Simulation summary

Calculations on CdInGaSiAs$_4$ [I$\bar{4}$] with rSCAN (remark: doubtful: it includes the strain energy of another functional's geometry) yield an energy of mixing ΔE$_{mix}$ (reference states: CdIn$_2$SiAs$_4$ and CdGa$_2$SiAs$_4$, both in space group I$\bar{4}$2m) of -1.296 meV atom⁻¹.